Within HSE06 hybrid DFT, GaCuTeS (I212121, no. 24) is found to have a calculated minimum vertical gap between the valence and conduction bands of 1.35 eV and a bandgap calculated with spin–orbit coupling (SOC) of 1.20 eV. The (101) face of Pr2AuP3 (praseodymium gold phosphide) (Pnma, no. 62) was studied in r2SCAN meta-GGA, where its work function φ equals 4.9 eV.